Simulation summary

r2SCAN on HSE06 geometries run on monoclinic O2Zr in P21/c, (Ge_Zr–Si_Zr) defect complex, charge -1, spin 1/2, about C1 symmetry, nucleus: Zr with 7 O at 2.05 to 2.27 Å, 3.64 Å from the atom with the most spin (remark: this charge is never the stable one; the isotropic part lacks core polarization; in a test radical the isotropic part was over 25% off the all-electron value) finished: axial hyperfine parameter b of ⁹¹Zr (defined by A∥ = a + 2b) = -1.14 MHz
PBEsol on HSE06 geometries run on ordered Hf0.5Zr0.5O2 in Pc, (Sc_Hf–H_i) defect complex, polar orthorhombic phase, Hf and Zr in alternate (001) planes, charge -1, spin 1/2, about C1 symmetry, nucleus: Zr with 7 O at 2.06 to 2.30 Å, with the most spin (remark: hardly checked against measurements for such a metal; this charge is never the stable one; the orbital term is left out, and may be large; the isotropic part lacks core polarization) finished: axial hyperfine parameter b of ⁹¹Zr (defined by A∥ = a + 2b) = -14.3 MHz